Calculated properties

crystal	system	theory	remark	result
an N vacancy with added H near the interface of Si3N4 on the polar faces of GaN	3.9 Å into the GaN from interface 1, the Ga face, (0001), of GaN against Si3N4	TASK	one site in one model; one charge is only metastable; the same calculation in HSE06 missed its lab check	E(0/-1) − EV, with EV of GaN 3.39 eV
V_O–2H complex near the Al2SiO5/GaN(0001) interface	Ga-face (0001) GaN/a-Al2SiO5 interface 1, 0.8 Å into the Al2SiO5	r²SCAN	one site in one model; the passivant doesn't stay bonded at the defect; its depth differs with its charge; the same calculation in HSE06 missed its lab check	E(+4/+2) − EV, with EV of GaN 0.64 eV